First-principles data

Compound, Space group, Method, Result
Ca₂Li₃, "P3̄m1, No. 164", DFT-HSE06, calculated energy band gap 0.00 eV
SrPd2Ga, R-3m, MACE-MPA-0 (machine-learned potential), lowest ω_opt(Γ) (< 0 if imaginary) 69.05 cm⁻¹